Computed values

According to TM, C10F8 (space group P21/c) has a theoretical minimum direct energy gap of 3.101 eV.
At the HSE06+D3 level, B2F3I3 (space group P-6, #174) (at 1 GPa) shows a theoretical minimum direct energy gap of 3.469 eV.